{"compound": "α-cristobalite SiO2(101) with 4.9 single silanols per nm²", "system": "band of the C-H stretch of CH3 bonded to N (2 modes per cell) at the reacting site after the step O-HfCl3* + Me2NNH2 → O-HfCl2(NHNMe2)* + HCl (earlier: HfCl4 binds at O-H and loses Cl as HCl), 1.6 nm² cell", "method": "r2SCAN+rVV10", "remark": "the product may have lower forms", "average interatomic distance in the bonds that stretch [Å]": 1.092, "longitudinal Cartesian force constant between the bonded atoms [eV/Å²]": 30.3}
{"compound": "clean Mo(110) surface", "system": "band of the C-C stretch of CH3 bonded to C (mixed with the C-C stretch of C bonded to three C and Ru; the lower in wavenumber of 2 such; one mode per cell) at the reacting site after the step Ru(dmbd)(CO)3 → Ru(dmbd)(CO)2* + CO* (dmbd = 2,3-dimethylbutadiene), 1.1 nm² cell", "method": "rev-vdW-DF2", "remark": "the product may have lower forms", "average interatomic distance in the bonds that stretch [Å]": 1.503}
{"compound": "β-Si₃N₄(0001) covered with NH₂ (6.0 nm⁻²) and NH (6.0 nm⁻²)", "system": "band of the symmetric N-H stretch of weakly hydrogen-bonded NH2 bonded to Si (2 modes per cell) at the reacting site after the step N-H* + Mo(NtBu)2(NMe2)2 → N-Mo(NtBu)2(NMe2)* + HNMe2, 1.5 nm² cell", "method": "rev-vdW-DF2", "remark": "the product may have lower forms", "average interatomic distance in the bonds that stretch [Å]": 1.023}
{"compound": "hydroxylated (-111)-oriented monoclinic HfO₂ surface with 2.3 × 10¹⁴ terminal and 2.3 × 10¹⁴ bridging OH per cm²", "system": "band of the O-H stretch of hydrogen-bonded OH bonded to two Hf (the lower in wavenumber of 2 such; one mode per cell) at the reacting site after the step O-H* + O-Hf(OH)3* → (O)2Hf(OH)2* + H2O (earlier: HfCl4 binds at O-H and loses Cl as HCl, then H2O replaces the grafted group's Cl with OH, releasing HCl (three times)), 1.3 nm² cell", "method": "rev-vdW-DF2", "remark": "the product may have lower forms", "average interatomic distance in the bonds that stretch [Å]": 1.011}